{"formula": "amorphous SiO2 with 4.1 OH per 100 Å² of surface", "case": "reaction C4H12NSi* + NH3 → C4H14N2Si + H* at a full inhibitor layer of bis(dimethylamino)dimethylsilane (bound by SiMe2(NMe2)2 + H* → SiC4H12N* + C2H7N; 2.1 per nm²), 1.45 nm² cell, gas at 10 Pa", "xc": "transition-state theory on HSE06-D3(BJ)//r2SCAN+rVV10", "remark": "r2SCAN+rVV10 missed its lab check on layers' densities and losses; one patch of a glass that a learned potential made; the loss may only thin the layer; the slab has a lower form", "log10 of the site-normalised net rate (s⁻¹) at 150 °C, parallel reactions not considered": -10.6, "log10 of the site-normalised net rate (s⁻¹) at 250 °C, parallel reactions not considered": -8.5, "log10 of the site-normalised net rate (s⁻¹) at 350 °C, parallel reactions not considered": -7.1, "log10 of the site-normalised net rate (s⁻¹) at 450 °C, parallel reactions not considered": -6.1}